Calculated properties

Compound  Case  Theory  Remark  Energy change on moving the solute from a substitutional site in bulk NiSi2 to the most stable segregation site [eV]
S on the Ni sublattice at the Σ5 (310)[001] symmetric tilt GB of NiSi2 with the fluorite structure  area per solute atom of 0.92 nm²  RPBE  not checked against measurements; the solute relaxes over 1 Å off that site  -2.23